Simulation summary

optB86b-vdW run on Mo2Al in Cmcm (remark: doubtful: it includes the strain energy of another functional's geometry) finished: formation energy = -0.10 eV/atom
MACE-MPA-0 (machine-learned potential) run on NbNi2Ta3 in Amm2, no. 38 finished: bulk modulus = 182 GPa
r2SCAN run on In4AsP3 in Cm finished: electron effective mass = 0.06 m_e
PET-MAD-S 1.6 (machine-learned potential) run on AuNSr6 in C2/m, no. 12 finished: formation energy = -0.43 eV/atom
HLE16 run on GeLi2PbS4 in I-42m, no. 121, under uniaxial strain of +2.4% in the [001] direction finished: mean electronic relative permittivity = 5.543, long-wavelength refractive index (mean over directions) = 2.354, birefringence (extraordinary less ordinary index) = -0.027
WC run on Mg2ScSn in P4/mmm, no. 123 (remark: without LO-TO splitting) finished: highest zone-center phonon = 275 cm-1
PBEsol run on Hg2Se3TeZn2 in Cm, no. 8, (001)-plane biaxial strain: +2.4% (remark: without LO-TO splitting) finished: highest zone-center phonon = 202 cm-1
PBEsol run on KNbO6Sc2 in C2/m, no. 12, using the KY2NbO6 cell parameters (remark: without LO-TO splitting) finished: highest zone-center phonon = 757 cm-1